[TASK] Si dangling bond (backed by three C) with added S near the interface of nitrided SiO2 on the polar faces of 4H-SiC, depth 0.7 Å into 4H-SiC measured from interface 1, the (0001) Si face of 4H-SiC facing nitrided SiO2 (remark: one site in one model; a lower structure may be missing; its depth differs with its charge; the same calculation in HSE06 missed its lab check): 0/-1 trap level above the valence band edge of 4H-SiC = 1.05 eV